Computed values

crystal; symmetry; system; method; result; expt.
Mn3Co3Ga2; R3m, No. 160; -; r²SCAN; average volume per atom 12 Å³ per atom; -
CaLa2Se4; I-42d, No. 122; -; HSE; net magnetization 0.0 μB/atom; -
LaSnF7; P21/c, No. 14; -; r²SCAN; ΔE_f -3.5 eV per atom; -
ZrVO4; P2/c, No. 13; -; HSE; ΔE_f -3.1 eV per atom; -
ZnCl2; I-42d, No. 122; -; r²SCAN; calculated E_g 4.7 eV; -
Mn2RuGa; F-43m, No. 216; -; r²SCAN; ΔE_f -0.3 eV per atom; -
Ti5Ni3; P4/mmm, No. 123; -; r²SCAN+rVV10; "density ρ 6.11 g cm⁻³; E_hull (compound itself excluded from the hull) 24 meV atom⁻¹; cohesion energy 5.20 eV per atom; total density of states (TDOS) at E_F 0.80 per eV per atom"; -
Ca3Mn2O7; Cmc21; transition: Néel; HSE06 fit to orders; "mean-field Néel temperature T_N from HSE06 energy mapping 102 K; paramagnetic Curie temperature θ_p by energy-mapping analysis with HSE06 -151 K; magnon bandwidth W from a fit to HSE06 energies of magnetic configurations 20 meV; spin-wave speed c from a spin model fitted to HSE06 energies of magnetic orderings 7.3 km/s"; -
FeAlO3; R-3, No. 148; -; r²SCAN+U; "elastic shear modulus 118 GPa; tensile modulus 303 GPa"; -
Ni2Ge3O8; C2/m, No. 12; -; r²SCAN+U; "density ρ 5.79 g cm⁻³; E_hull (compound itself excluded from the hull) 78 meV atom⁻¹"; -
Ir2GaB2; Cmmm, No. 65; spin-paired calculation; r²SCAN; average volume per atom 11 Å³ per atom; -
ZrS3; P21/m; -; HSE; "calculated minimum vertical gap between the valence and conduction bands 2.06 eV; calculated band-gap energy (incl. SOC) 1.98 eV"; smallest direct gap = 2.57 eV (ZrSe3 type, single crystal, E perpendicular to b, optical absorption), optical gap = 2.2 eV (ZrSe3 type, optical absorption)